First-principles data

Calculations on the (10-10) surface of Ta2NbN3 [P-62m] (13.5 Å film) with PBEsol yield a mean distance to the nearest neighbour of 2.046 Å, a distance between the film's outermost nuclei of 12.55 Å and a shortest distance between two atoms of 1.961 Å.
Calculations on a neutral Pt monovacancy (V_{Pt}) in LiCdPtSn [F-43m, #216] (32-atom cell, from the pure elements) with MACE-MPA-0 (machine-learned potential) yield a defect formation energy of 1.70 eV.
Calculations on a N substitutional (N_{C}) in a sheet of C (1 in 32) with HSE06 (remark: doubtful: the result may have an error that comes from the set-up or the analysis) yield a largest spin moment on one atom of 0.169 μB.
With PBE, we obtain for a P-for-Se substitution (P_{Se}) (site 1 of 4) in SiSSe [P1, #1] (12.5% P) a net spin moment of the cell of 1 μB and a largest spin moment on one atom of 0.755 μB.